Compound  Space group  System  Method  Remark  Work function Φ [eV]  measured
Co2ZrSi2  I4/mmm  (100) surface, 7.4 Å film  DFT-PBE  -  4.2  -
GaRu$_{3}$  P6$_{3}$/mmc  (0001)-oriented surface, 4.3 Å film  DFT-PBEsol  -  4.9  -
NbTaHf$_{2}$C$_{4}$  P4/mmm  (1 1 0)-oriented surface, 6.8 Å film  RPBE  -  3.0  -
ScLaTe  P4/nmm  (1 0 0)-oriented surface, 6.7 Å film  DFT-r2SCAN  -  3.1  -
Cu2Sb-type manganese aluminum germanide  -  (1 0 0)-oriented surface, 3.8 Å film  DFT (LDA)  -  4.5  -
AlTi$_{2}$C MAX phase  -  (11$\bar{2}$0)-oriented surface, 4.6 Å film  DFT-PBE  -  3.7  -
AlPt$_{2}$Ti$_{2}$As  Pmn2$_{1}$  (1 0 0)-oriented surface, 5.8 Å film  DFT-PBEsol  doubtful: the cells may differ in a second way, such as a distortion that only some of them made, so their differences needn't come from the stated change  4.4  -
orthorhombic platinum silicide  -  (0 0 1)-oriented surface, 8.9 Å film  DFT-r2SCAN  -  4.9  PtSi (Pnma): work function 5.4 eV (300 K)
W$_{6}$PS$_{5}$Se$_{6}$  -  nanosheet, middle pair  DFT-PBE  doubtful  5.0  -
TiNiSi4  R-3m  (11-20) surface, 3.6 Å film  DFT-r2SCAN  -  4.3  -
dicalcium cuprate  -  (001) thin film, about 12 Å thick, with Sr for the outermost Ca  DFT-r2SCAN  -  2.0  -
Ni2GeSi  Pmm2  (110) surface, 4.6 Å film  DFT-PBE  -  4.7  -